First-principles data

CuAlSe2 [P42/m]; WC; lowest optical phonon at the zone centre (negative if imaginary): 35.71 cm⁻¹
Ga₃NAs₂ [P3m1]; DFT (PBEsol); lowest optical phonon at the zone centre (negative if imaginary): 40.12 cm⁻¹